Computed values

| Crystal | Functional | Remark | Result |
|---|---|---|---|
| P4/mmm CoPt(001) on P42/mnm MnF2(100) | r²SCAN+rVV10 | this method failed a lab check: work of separation | W_sep 1.18 J m-2 |
| hexagonal MoSe2(0001) covered by tetragonal PrSF(001) | r²SCAN+rVV10 | - | W_sep 0.302 J m-2; shortest film–substrate distance 3.55 angstrom; interface dipole (ID) 0.0431 eV |
| hexagonal Ru(10-10) covered by rock-salt TbAs(100) | r²SCAN+rVV10 | - | W_sep 3.19 J m-2; shortest film–substrate distance 2.39 angstrom; junction contact potential -0.870 eV |
| hexagonal WSe2(0001) covered by chalcopyrite CuBS2(110) | r²SCAN+rVV10 | - | W_sep 0.276 J m-2; shortest film–substrate distance 3.44 angstrom; interface dipole (ID) -0.0410 eV |
| Fm-3m Ar(100) on I4/mmm Ca4As2O(001) | r²SCAN+rVV10 | - | W_sep 0.142 J m-2; shortest film–substrate distance 3.67 angstrom; interface dipole (ID) -0.309 eV |
| Pm-3m BaMoO3(100) on Fm-3m Ca(100) | r²SCAN+rVV10 | - | W_sep 3.00 J m-2; shortest film–substrate distance 2.45 angstrom; junction contact potential 0.184 eV |
| tetragonal GeO2(110) covered by pyrite-type RuSe2(100) | r²SCAN+rVV10 | - | W_sep 1.13 J m-2; shortest film–substrate distance 2.44 angstrom; interface dipole (ID) -1.73 eV |
| Fm-3m LiH(100) on I4/mmm Ba2ZrO4(001) | r²SCAN+rVV10 | - | W_sep 0.619 J m-2; shortest film–substrate distance 1.95 angstrom; interface dipole (ID) 1.70 eV |
| fcc Au(110) covered by tetragonal Ti3Ge(110), lattice match 3 | r²SCAN+rVV10 | - | W_sep 3.25 J m-2; shortest film–substrate distance 2.56 angstrom; junction contact potential -1.40 eV |
| Cmcm BaZnOS(010) on Pm-3m BaSnO3(100) | r²SCAN+rVV10 | - | W_sep 0.790 J m-2; shortest film–substrate distance 2.60 angstrom; interface dipole (ID) -0.264 eV |
| orthorhombic Cu2SnTe3(101) covered by cubic Ir(111) | r²SCAN+rVV10 | - | W_sep 2.43 J m-2; shortest film–substrate distance 2.57 angstrom; junction contact potential 1.10 eV |
| hexagonal AlN(0001)A covered by hexagonal Ba4Ta2O9(0001) | r²SCAN+rVV10 | - | W_sep 1.77 J m-2; shortest film–substrate distance 1.87 angstrom; interface dipole (ID) -3.28 eV |